DFT results

CoNi₅ in P4/mmm was studied in r2SCAN (remark: metallic, and in good metals electrons carry most of the heat), where its bulk over shear modulus equals 2.09, its longitudinal sound speed equals 6.28 km/s, its transverse sound speed equals 3.40 km/s, its mean sound speed equals 3.79 km/s, its Debye temperature equals 515 K and its minimum lattice thermal conductivity equals 1.5 W/(m K).
Sc5TiCu6 in Immm was studied in r2SCAN, where its plasma frequency equals 3.50 eV, its rms Fermi velocity equals 3.44 ×10⁵ m/s, its resistivity times mean free path equals 14.5 ×10⁻¹⁶ Ω m², its lowest plasma frequency equals 2.88 eV, its highest plasma frequency equals 3.85 eV and its resistivity times mean free path along best axis equals 12.9 ×10⁻¹⁶ Ω m².
Ba₃Pd₂Au₃ in Cmcm was studied in r2SCAN, where its field gradient Vzz (Pd) equals 9.34 ×10²¹ V/m², its field gradient's asymmetry (Pd) equals 0.35, its quadrupole coupling size (Pd) equals 149 MHz and its highest NQR line (Pd) equals 43.7 MHz.
Within r2SCAN+U, AcCoF6 in C2/m is found to have a formation energy of -3.3 eV/atom.
Within r2SCAN+rVV10, Cs₆InAs₃ in P2₁/m is found to have an elastic constant (C11) of 30.4 GPa, an elastic constant (C12) of 10.0 GPa, an elastic constant (C13) of 9.8 GPa, an elastic constant (C22) of 33.1 GPa, an elastic constant (C23) of 11.8 GPa and an elastic constant (C33) of 31.2 GPa.
SrCu₂InS₄ in I4̄2m was studied in r2SCAN, where its unscreened plasma energy of free electrons equals 2.21 eV, its least unscreened plasma energy over polarisations equals 1.17 eV, its lowest plasmon equals 1.01 eV, its width of clear window above plasmon equals 0.46 eV, its sunlight absorbed by an opaque piece equals 76 % and its daylight through a 10 nm film equals 67 %.
Within r2SCAN, CaRu₄B₄ in P4₂/nmc is found to have a reflectance (450 nm) of 52 %, a reflectance (550 nm) of 53 %, a reflectance (633 nm) of 59 % and a reflectance (650 nm) of 59 %.
Within r2SCAN+rVV10, tin sesquiselenide in Pnma is found to have a volume of 27 Å³/atom.
lanthanum oxynitrate in Pcca was studied in r2SCAN+rVV10, where its bulk modulus equals 68 GPa.
Y3ScSb4 in Cmmm was studied in r2SCAN+rVV10, where its absorption of a small sphere in water (400 to 700 nm) equals 13 μm²/μm³ and its absorption of a small sphere in water (700 to 1350 nm) equals 4.5 μm²/μm³.
Within r2SCAN, V3WFe2 in P4/mmm is found to have a formation energy of 0.0 eV/atom.
Within r2SCAN+rVV10, Sr3HgBr8 in R-3m is found to have a formation energy of -1.9 eV/atom.